DFT results

Within r²SCAN+rVV10, holmium-doped Hf₀.₅Zr₀.₅O₂ in the polar Pca2_1 phase, Ho on 6.25% of cation sites with compensating V_O on 1.56% of O sites (no applied stress, one SQS realization with cell contents Hf₁₅Zr₁₅Ho₂O₆₃) is found to have a Born effective charge Z* of Ho (average) of 3.95 e, a Born effective charge Z* of Hf (average) of 5.22 e, a Born effective charge Z* of Zr (average) of 5.29 e and a Born effective charge Z* of O (average) of -2.63 e.